The reaction Ge-Ge + NH3 → Ge-NH2 + H-Ge of one molecule with one Ge-Ge bond in GeSe glass (at one 2.5 Å bond picked for a low transition state, with the attacked Ge bonded to 4 Ge, and the leaving Ge to 3 Se and 1 Ge at angles of 92°, 93° and 148° to the bond, at the transition state) was studied in r²SCAN+rVV10 (remark: a learned potential made the glass; a higher saddle may lie on the way), where its partial-Hessian imaginary frequency (remaining host atoms fixed) equals 664 1/cm, its Ge–Ge distance between the attacked center and the leaving atom equals 3.72 Å, its r(Ge_attacked–N_molecule) equals 1.89 Å, its r(N_mol···H_transferred) equals 1.59 Å and its distance of the transferred hydrogen atom from the leaving germanium atom equals 1.60 Å.
The reaction Si-O + CH3OH → Si-OCH3 + H-O of one molecule with one Si-O bond in methylated silica glass (SiCOH) with equal numbers of methyl groups and Si atoms (simulation cell Si22C22O33H66) (at the transition state, at one 1.63 Å Si–O bond picked for a low product, with the attacked Si bonded to 4 O, and the leaving O to 2 Si at 128° to the bond) was studied in r²SCAN+rVV10 (remark: the glass is a bond-switching model), where its partial-Hessian imaginary frequency (remaining host atoms fixed) equals 517 1/cm, its Si–O distance (attacked atom to leaving atom) equals 2.02 Å, its r(Si_attacked–O_molecule) equals 1.82 Å, its r(O_mol···H_transferred) equals 1.12 Å and its distance of the transferred hydrogen atom from the leaving oxygen atom equals 1.31 Å.